Simulation summary

compound  space group  system  theory  remark  result
Ta2Mo2SSe7  No. 156  -  LDA  -  electronic DOS in a window of about ±0.4 eV centered on the Fermi energy 0.358 states/eV per atom
PbAl7  No. 123  -  PET-OMat-S (machine-learned potential)  without LO-TO splitting  maximum zone-center phonon frequency (no LO-TO splitting) 281 cm⁻¹
Ga4AlP5  No. 160  (0001) biaxial strain, ε = -2.25%  LDA  -  average electron effective mass 0.35 m₀
Mn2Pt3Ni3  No. 99  uniaxially strained by +1% along [100]  PBEsol  -  electronic DOS in a window of about ±0.2 eV centered on the Fermi energy 1.010 states/eV per atom; spin polarization P close to the Fermi level 17.18 %; maximum site-projected spin moment 3.421 μB; energy relative to the unstrained structure 0.766 meV atom⁻¹; uniaxial stress σ (positive in tension) 1.810 GPa